[RPBE//rev-vdW-DF2] C6H6/Ru(10-15), A = 1.35 nm² (remark: not checked against measurements): ΔE_ads per adsorbate (mean, 0.7 nm^-2, negative = exothermic) = -0.94 eV, ΔE_ads per adsorbate (mean, 1.5 nm^-2, negative = exothermic) = -0.85 eV, ΔE_ads per adsorbate (mean, 2.2 nm^-2, negative = exothermic) = -0.47 eV, ΔE_ads per adsorbate (mean, 3.0 nm^-2, negative = exothermic) = -0.23 eV